alpha-gallium(III) nitride, Mn(Ga)–Al(Ga) center, charge -1, spin 5/2, about C1 symmetry, nucleus: N with 3 Ga at 1.90 to 1.91 Å and 1 Mn at 2.08 Å, 2.08 Å from the atom with the most spin / hybrid DFT (HSE06) / isotropic ¹⁴N hyperfine coupling a 1.26 MHz / axial ¹⁴N hyperfine coupling b (A∥ = a + 2b) 0.32 MHz / quadrupole coupling eQVzz/h of ¹⁴N -1.53 MHz / field-gradient asymmetry η 0.02 / net spin on the atom (in its Voronoi cell) 0.064 electrons / net s spin on the atom (in its PAW sphere) 0.002 electrons
2H-aluminium nitride, Mg(Al)–Ga(Al) center, charge 0, spin 1/2, about Cs symmetry, nucleus: N with 3 Al at 1.88 to 1.89 Å and 1 Ga at 1.95 Å, 2.99 Å from the atom with the most spin / DD-PBE0 on HSE06 geometries / isotropic ¹⁴N hyperfine coupling a 2.60 MHz / axial ¹⁴N hyperfine coupling b (A∥ = a + 2b) 3.61 MHz / quadrupole coupling eQVzz/h of ¹⁴N 1.41 MHz / net spin on the atom (in its Voronoi cell) 0.065 electrons
h-boron nitride, O(N)–C(N) center, at the measured lattice, charge +1, spin 1/2, about Cs symmetry, nucleus: N with 3 B at 1.42 to 1.46 Å, 2.52 Å from the atom with the most spin / hybrid DFT (HSE06) / isotropic ¹⁴N hyperfine coupling a 0.89 MHz / axial ¹⁴N hyperfine coupling b (A∥ = a + 2b) 1.48 MHz / quadrupole coupling eQVzz/h of ¹⁴N -0.55 MHz / field-gradient asymmetry η 0.56 / net spin on the atom (in its Voronoi cell) 0.028 electrons / net s spin on the atom (in its PAW sphere) 0.001 electrons